Simulation summary

Q: What does r2SCAN meta-GGA give for oxygen-doped P6₃mc GaN with 2.08% substitution on the nitrogen sublattice (9.2×10²⁰ dopant atoms/cm³) (periodic array of neutral dopants, at the undoped r2SCAN lattice) (remark: the same calculation in HSE06 missed its lab check)?
A: The change in optical m* on switching on spin-orbit coupling for the pristine host in the rigid-band approximation (RBA) at the same n-type carrier density is 0.0 %.